Formula & Symmetry & Method & CBM effective mass [m₀] \\
\hline
YZn3As3 & Pnma & r²SCAN & 0.30 \\
LaCuOTe & P4/nmm & r²SCAN & 0.48 \\